Simulation summary

| Compound | Space group | Method | Volume [Å³ per atom] |
|---|---|---|---|
| CaRhN | P4/mmm | r2SCAN meta-GGA | 16.1 |
| Ta2MoMn | P4/mmm | r2SCAN meta-GGA | 15.5 |
| Cu4MnTe4 | I-42m | PET-OMat-S (machine-learned potential) | 23.7 |
| Ra2TeH2 | I4/mmm | DFT (PBEsol) | 28.0 |